AgPdSe2 (space group No. 160) by r2SCAN → nearest-neighbour bond length d(Pd–Se) 2.56 Å, nearest-neighbour bond length d(Ag–Se) 2.86 Å
Sr7ZrN6 (space group No. 60) by r2SCAN → nearest-neighbour bond length d(Zr–N) 2.07 Å, nearest-neighbour bond length d(Sr–N) 2.50 Å
Ba3CaPt2O9 (space group No. 15) by r2SCAN → nearest-neighbour bond length d(Pt–O) 1.93 Å, nearest-neighbour bond length d(Ca–O) 2.23 Å, nearest-neighbour bond length d(Ba–O) 2.78 Å
Tl3La2NpSe6 (space group No. 12) by r2SCAN+rVV10 → nearest-neighbour bond length d(Np–Se) 2.95 Å, nearest-neighbour bond length d(La–Se) 3.01 Å, nearest-neighbour bond length d(Tl–Se) 3.31 Å
Ti3PtZn2 (space group No. 99) by r2SCAN → nearest-neighbour bond length d(Ti–Pt) 2.64 Å, nearest-neighbour bond length d(Ti–Zn) 2.71 Å
Sc2MnZn3 (space group No. 194) by r2SCAN → NN Zn–Zn separation 2.58 Å, nearest-neighbour bond length d(Mn–Zn) 2.62 Å, nearest-neighbour bond length d(Sc–Zn) 3.04 Å
WCo (space group No. 166) by r2SCAN → NN Co–Co separation 2.34 Å, nearest-neighbour bond length d(W–Co) 2.46 Å, NN W–W separation 2.52 Å
C7H6FNO (space group P21/c) by r2SCAN+rVV10 → nearest-neighbour bond length d(H–N) 1.02 Å, nearest-neighbour bond length d(C–H) 1.08 Å, nearest-neighbour bond length d(C–O) 1.25 Å, nearest-neighbour bond length d(C–F) 1.35 Å, NN C–C separation 1.38 Å
RaMoN3 (space group No. 12) by r2SCAN → NN N–N separation 1.31 Å, nearest-neighbour bond length d(Mo–N) 1.77 Å, nearest-neighbour bond length d(Ra–N) 2.76 Å
Cr3Si (space group Pm-3n) by r2SCAN → NN Cr–Cr separation 2.25 Å, nearest-neighbour bond length d(Cr–Si) 2.52 Å
V12W3Mo (space group No. 123) by r2SCAN → NN V–V separation 2.62 Å, nearest-neighbour bond length d(V–W) 2.62 Å, nearest-neighbour bond length d(V–Mo) 2.63 Å
MgHgUI6 (space group P312) by r2SCAN+rVV10 → nearest-neighbour bond length d(Mg–I) 2.93 Å, nearest-neighbour bond length d(U–I) 3.02 Å, nearest-neighbour bond length d(Hg–I) 3.64 Å
La2CuGa3 (space group No. 25) by r2SCAN → nearest-neighbour bond length d(Cu–Ga) 2.45 Å, NN Ga–Ga separation 2.51 Å, nearest-neighbour bond length d(La–Ga) 3.28 Å
TlNi2S3 (space group No. 164) by r2SCAN → nearest-neighbour bond length d(Ni–S) 2.20 Å, nearest-neighbour bond length d(Tl–Ni) 2.98 Å
Nb2Ni2Pd (space group No. 127) by r2SCAN → NN Ni–Ni separation 2.39 Å, nearest-neighbour bond length d(Nb–Ni) 2.48 Å, nearest-neighbour bond length d(Ni–Pd) 2.64 Å
Mg6AuZn2 (space group P-3m1) by r2SCAN → nearest-neighbour bond length d(Mg–Au) 2.70 Å, nearest-neighbour bond length d(Mg–Zn) 2.77 Å
YAuP2 (space group No. 129) by r2SCAN → nearest-neighbour bond length d(Au–P) 2.70 Å, NN P–P separation 2.73 Å, nearest-neighbour bond length d(Y–P) 2.88 Å
ScHf2Fe9 (space group No. 166) by r2SCAN → NN Fe–Fe separation 2.44 Å, nearest-neighbour bond length d(Hf–Fe) 2.84 Å, nearest-neighbour bond length d(Sc–Fe) 2.86 Å
Ti4Si2CN (space group No. 164) by r2SCAN → nearest-neighbour bond length d(Ti–C) 2.10 Å, nearest-neighbour bond length d(Ti–N) 2.10 Å, nearest-neighbour bond length d(Ti–Si) 2.66 Å
MoCr22C6 (space group No. 225) by r2SCAN → nearest-neighbour bond length d(Cr–C) 2.13 Å, NN Cr–Cr separation 2.38 Å, nearest-neighbour bond length d(Mo–Cr) 2.60 Å
Ti4GaAl (space group No. 12) by r2SCAN → nearest-neighbour bond length d(Ti–Ga) 2.78 Å, nearest-neighbour bond length d(Ti–Al) 2.79 Å
mercury(II) orthoborate (space group No. 167) by r2SCAN+rVV10 → nearest-neighbour bond length d(B–O) 1.37 Å, nearest-neighbour bond length d(Hg–O) 2.03 Å
VIr8 (space group I4/mmm) by r2SCAN → NN Ir–Ir separation 2.64 Å, nearest-neighbour bond length d(V–Ir) 2.67 Å
CsIrTeO6 (space group No. 74) by r2SCAN → nearest-neighbour bond length d(Ir–O) 1.90 Å, nearest-neighbour bond length d(Te–O) 1.92 Å, nearest-neighbour bond length d(Cs–O) 3.06 Å